Calculated properties

Experiment gives TiO2 (phase not stated) a band gap of 3.2 eV (pure). GW (G0W0 from PBEsol) predicts that TiO2 [Pnma] has a computed E_gap of 5.13 eV.